DFT results

crystal, system, functional, remark, "Si 2p3/2 binding energy (referenced to the vacuum level, calibrated to one measured line) [eV]", silicon 2p3/2 core-electron binding energy shift (ΔCEBE) from the same level in the substrate [eV]
"bare Si(111), with adatoms and rest atoms (2×2)", surface Si atom (bonded to 3 Si; 0.7 Å below the surface's top heavy atom; one of 3 alike), HSE06 ΔSCF on r²SCAN+rVV10 geometries, the real surface's full reconstruction is left out, 103.20, -0.91